Computed values

[r2SCAN+rVV10] YInF6 (space group P-6): hole effective mass in the heaviest direction = 11.43 mₑ, energy separation between the highest and second-highest valence bands at the VBM k-point = 0.26 eV, minimum CB to CB+1 separation ΔE_min around the CBM = 3.69 eV, smallest separation ΔE_min to the next band for near-edge hole states = 0.05 eV, energy separation between the CBM and the opposite-spin conduction band edge = 0.00 eV, abs(Ev↑ − Ev↓) = 0.00 eV